DFT results

PET-MAD-S 1.6 (machine-learned potential) predicts that Hg2CdSTe2 (Cm, monoclinic) has a mean atomic volume of 32.0 Å3/atom.
GGA-PBEsol gives BaAl2C2 (P-3m1, trigonal) a mean atomic volume of 15.0 Å3/atom.